Within GGA-PBEsol, a Te-on-S substitution (site 1 of 3) in Y3CuSiS7 (space group P6_3) (1 out of 28) is found to have a substitution energy of 1.79 eV.
Sr2PtI (space group P2_1/m) was studied in GGA-PBEsol, where its density of states within about 0.4 eV of the Fermi level equals 0.406 states/eV per atom.
Ti4Ru3 (space group R-3) was studied in GAM (remark: doubtful: the average over energy may be far from the value at the Fermi level itself, and can even change the other way), where its density of states within about 0.4 eV of the Fermi level equals 0.699 states/eV per atom.
Within r²SCAN, a neutral Ga-on-Pd antisite defect in PdGa5 (space group I4/mcm) (24-atom supercell) (remark: doubtful) is found to have a density of states within about 0.4 eV of the Fermi level of 0.271 states/eV per atom.
Within GGA-PBEsol, the (110) face of SrPbSe2 (space group P4/mmm) (18.4 Å thin film) (remark: doubtful) is found to have a surface energy of 0.19 J/m².
Within LDA, Nb2Ir2In (space group P4/mbm) is found to have a density of states within about 0.2 eV of the Fermi level of 0.536 states/eV per atom.
Within r2SCAN+D3(BJ), the (010) surface of Bi2InO4F (space group C2/m) (5.1 Å film) is found to have an electron affinity of 4.04 eV.
GdScGe (space group I4/mmm) was studied in r²SCAN, where its density of states within about 0.2 eV of the Fermi level equals 0.455 states/eV per atom, its spin polarisation near the Fermi level equals 54.59 % and its largest spin moment on one atom equals 7.021 μB.